Simulation summary

With DFT (r2SCAN), we obtain for SrLaBS4 (space group P21/m) a calculated density of 3.92 g/cm^3 and a cohesive energy Ec of 5.19 eV atom⁻¹. Calculations on Ba7SrTi8O24 (space group R3m) with r²SCAN+rVV10 yield a total magnetic moment per atom of 0.0 μB per atom. With DFT (r2SCAN), we obtain for CaInSn2 (space group P4/mmm) a calculated density of 6.19 g/cm^3, a formation energy ΔEcp relative to the most competing phases of 47 meV per atom, a cohesive energy Ec of 3.13 eV atom⁻¹ and an electronic DOS g(EF) of 0.43 per eV per atom. Calculations on CsLuBeTe3 (space group Cmcm) with r²SCAN+rVV10 with independent particles and r²SCAN+rVV10's gap yield an independent-particle electronic dielectric constant of 6.52 and a difference in optical absorption threshold between polarizations of 1.02 eV.